Sn2CdTe3 (I4/mmm), Bi_Sn, 1 in 10 | r2SCAN | density of states within about 0.4 eV of the Fermi energy 0.180 states/eV per atom
CdPb2Te3 (Immm) | HSE06 (remark: doubtful) | computed energy gap 0.26 eV